r2SCAN predicts that an O atom (bonded to 2 In and 1 Zn; 3.41 Å from the defect) at an O vacancy holding two H (charge +2; as one H on metal and a hydroxyl; the missing O was bonded to 2 In and 2 Zn; nearest metals Zn at 1.9 Å, Zn at 2.0 Å, In at 2.3 Å, In at 2.7 Å and Ga at 3.5 Å) in low-density amorphous structure of InGaZnO4 at 5.24 grams per cubic centimetre (remark: such values missed their lab check; a learned potential made the glass) has a NQCC C_Q for ¹⁷O of 6.24 MHz and a η (EFG) of 0.32.